Calculated properties

K2Zn2TeO6 (C2/m) by r²SCAN -> valence-band separation Ev1 − Ev2 0.19 eV